Simulation summary

According to PBEsol, wurtzite MgO (P63mc) (+1.6% uniaxial strain along [11-20]) has an average strain perpendicular to the loading direction of -1.088 %.